Calculations on the gas-phase dissociative ionization e⁻ + AlCl2(hfac) → AlCl(hfac)⁺ + Cl + 2 e⁻ (hfac: hexafluoroacetylacetonato) with PBE0-D3(BJ)//ωB97X-D3(BJ) (remark: not checked against measurements) yield a 0 K thermochemical threshold energy of 11.81 eV.
Calculations on the gas-phase dissociative ionization e⁻ + SnH3(SMe) → SnH2(SMe)⁺ + H + 2 e⁻ with ωB97M-V//ωB97X-D3(BJ) (remark: not checked against measurements) yield a 0 K thermochemical threshold energy of 10.10 eV.
With ωB97M-V//ωB97X-D3(BJ), we obtain for the gas-phase ion-pair formation e⁻ + SbMe2(NCO) → SbMe(NCO)⁺ + CH3⁻ + e⁻ (remark: not checked against measurements) a 0 K thermochemical threshold energy of 10.24 eV.
With r²SCAN-D4//ωB97X-D3(BJ), we obtain for the gas-phase ion-pair formation e⁻ + TeH(SiH3) → TeH⁻ + SiH3⁺ + e⁻ (remark: not checked against measurements) a 0 K thermochemical threshold energy of 8.87 eV.
Calculations on the gas-phase electron-impact dissociative ionization HfF3(OH) + e⁻ → OH⁺ + HfF3 + 2e⁻ with CCSD(T)//ωB97X-D3(BJ) (remark: not checked against measurements) yield a 0 K thermochemical threshold energy of 18.74 eV.
With CCSD(T)//ωB97X-D3(BJ), we obtain for the gas-phase dissociative ionization e⁻ + GaCl(OEt) → GaCl + OEt⁺ (rearranged) + 2 e⁻ (remark: not checked against measurements) a 0 K thermochemical threshold energy of 7.83 eV.
With ωB97M-V//ωB97X-D3(BJ), we obtain for dissociative electron capture by gaseous TaCl3 to give TaCl2⁻ and atomic chlorine (remark: not checked against measurements; a ground state's spin is unsure; spin-contaminated) a 0 K thermochemical threshold energy of 3.26 eV.
Calculations on the gas-phase ion-pair formation e⁻ + BaF2 → BaF⁺ + F⁻ + e⁻ with r²SCAN-D4//ωB97X-D3(BJ) (remark: not checked against measurements) yield a 0 K thermochemical threshold energy of 7.47 eV.
Calculations on the electron-impact fragmentation of RuH(PF3)4 gas into the cation Ru(PF3)4⁺ and the atomic anion H⁻ with B2GP-PLYP-D3(BJ)//ωB97X-D3(BJ) (remark: not checked against measurements) yield a 0 K thermochemical threshold energy of 9.89 eV.
With B2GP-PLYP-D3(BJ)//ωB97X-D3(BJ), we obtain for the gas-phase ion-pair formation e⁻ + WCp2H2 → WCpH2⁺ + Cp⁻ + e⁻ (remark: not checked against measurements) a 0 K thermochemical threshold energy of 10.77 eV.
Calculations on the electron-impact fragmentation of GeClI3 gas into the cation GeClI2⁺ and the atomic anion I⁻ with r²SCAN-D4//ωB97X-D3(BJ) (remark: not checked against measurements) yield a 0 K thermochemical threshold energy of 7.17 eV.
Calculations on the gas-phase electron-impact dissociative ionization AsH2(SiH3) + e⁻ → H⁺ + AsH(SiH3) + 2e⁻ with PBE0-D3(BJ)//ωB97X-D3(BJ) (remark: not checked against measurements) yield a 0 K thermochemical threshold energy of 16.65 eV.
With PBE0-D3(BJ)//ωB97X-D3(BJ), we obtain for the dissociative (e,2e) ionization of gas-phase Sb(SH) to SH⁺ and neutral Sb (remark: not checked against measurements) a 0 K thermochemical threshold energy of 12.80 eV.
Calculations on the gas-phase ion-pair formation e⁻ + GaMeF2 → GaMeF⁺ + F⁻ + e⁻ with CCSD(T)//ωB97X-D3(BJ) (remark: not checked against measurements) yield a 0 K thermochemical threshold energy of 9.55 eV.
With PBE0-D3(BJ)//ωB97X-D3(BJ), we obtain for the gas-phase dissociative ionization e⁻ + ZrCp(NH2)3 → ZrCp(NH2)2⁺ + NH2 + 2 e⁻ (remark: not checked against measurements) a 0 K thermochemical threshold energy of 9.46 eV.
Calculations on the dissociative (e,2e) ionization of gas-phase Al(OH) to OH⁺ and neutral Al with PBE0-D3(BJ)//ωB97X-D3(BJ) (remark: not checked against measurements) yield a 0 K thermochemical threshold energy of 18.35 eV.
With B2GP-PLYP-D3(BJ)//ωB97X-D3(BJ), we obtain for the gas-phase electron-impact dissociative ionization Re(OH)2 + e⁻ → OH⁺ + Re(OH) + 2e⁻ (remark: not checked against measurements; a ground state's spin is unsure) a 0 K thermochemical threshold energy of 17.52 eV.
With PBE0-D3(BJ)//ωB97X-D3(BJ), we obtain for the gas-phase dissociative electron attachment e⁻ + AsHMe2 → AsMe2 + H⁻ (remark: not checked against measurements) a 0 K thermochemical threshold energy of 2.37 eV.
Calculations on the electron-impact fragmentation of SeO2Br gas into the cation SeO2⁺ and the atomic anion Br⁻ with CCSD(T)//ωB97X-D3(BJ) (remark: not checked against measurements) yield a 0 K thermochemical threshold energy of 8.49 eV.
With r²SCAN-D4//ωB97X-D3(BJ), we obtain for the gas-phase dissociative ionization e⁻ + Si(SiMe3)Cl3 → Si(SiMe3)Cl2 + Cl⁺ + 2 e⁻ (remark: not checked against measurements) a 0 K thermochemical threshold energy of 17.54 eV.
Calculations on the gas-phase dissociative electron attachment e⁻ + SiCl(NH2)2 → SiCl(NH2)⁻ + NH2 with r²SCAN-D4//ωB97X-D3(BJ) (remark: not checked against measurements) yield a 0 K thermochemical threshold energy of 2.30 eV.
Calculations on the gas-phase dissociative ionization e⁻ + BH2(NHtBu) → BH2⁺ + NHtBu + 2 e⁻ with B2GP-PLYP-D3(BJ)//ωB97X-D3(BJ) (remark: not checked against measurements) yield a 0 K thermochemical threshold energy of 13.99 eV.
With CCSD(T)//ωB97X-D3(BJ), we obtain for electron-induced dipolar dissociation (DD) of an isolated CrO molecule into Cr⁺ and O⁻ (remark: not checked against measurements; some of this molecule's thresholds have a large triples correction) a 0 K thermochemical threshold energy of 9.97 eV.
With CCSD(T)//ωB97X-D3(BJ), we obtain for the gas-phase ion-pair formation e⁻ + Zn(MeCp) → Zn⁺ + MeCp⁻ + e⁻ (remark: not checked against measurements) a 0 K thermochemical threshold energy of 8.59 eV.